First-principles data

* single interstitial La atom in a-Cu50Ta50, relaxed from the largest voids, mean over sites: r2SCAN (remark: a learned potential made the glass) Bader charge of La (at rest) 0.98 e, Bader volume of La (at rest) 19.6 Å³, magnetic moment of La (at rest) 0 μB, distance from La to its nearest atom (at rest) 2.69 Å